DFT results

1. orthorhombic NbKB₂O₆ (Pmn2₁): hybrid DFT (HSE06) calculated Eg (direct) 5.26 eV, volumetric mass density 3.01 g/cm^3
2. Ra3In2O5Cl2 (I4/mmm): hybrid DFT (HSE06) calculated Eg (direct) 3.26 eV